DFT results

Task: estimate the r2SCAN+rVV10 result for orthorhombic Ba1 F4 Fe1 [Cmc21, orthorhombic].
Answer: magnetization M 0.00 Bohr magnetons per atom

Task: estimate the r2SCAN meta-GGA result for trigonal Be3 Mn2 Ru1 [P-3m1, trigonal].
Answer: magnetization M 0.00 Bohr magnetons per atom

Q: What does r2SCAN+rVV10 give for monoclinic Co1 Mn3 Sb2 Te2 [P2/m, monoclinic]?
A: The magnetization M is 1.65 Bohr magnetons per atom.

Q: What does r2SCAN meta-GGA give for monoclinic Ag1 Hg1 O4 V1 [Pc, monoclinic]?
A: The magnetization M is 0.00 Bohr magnetons per atom.

Q: What does r2SCAN+U give for tetragonal Fe1 Mo1 O4 [I4/mmm, tetragonal]?
A: The magnetization M is 0.10 Bohr magnetons per atom.

Q: What does r2SCAN+U give for monoclinic Fe1 O5 S1 [C2/c, monoclinic]?
A: The magnetization M is 0.00 Bohr magnetons per atom.

Q: What does r2SCAN+rVV10 give for monoclinic Ag4 Cr5 S10 [C2/m, monoclinic]?
A: The magnetization M is 0.42 Bohr magnetons per atom.

Task: estimate the r2SCAN+rVV10 result for trigonal Br2 C7 Ta6 Ti3 [P3m1, trigonal].
Answer: magnetization M 0.00 Bohr magnetons per atom